Computed values

(CH3)3CNH2 adsorbed on W(110) / rev-vdW-DF2 / d(N_ads–W_surf), shortest: 2.32 Å / longest intra-adsorbate C-C bond length: 1.53 Å / r(C–N) within the adsorbate: 1.51 Å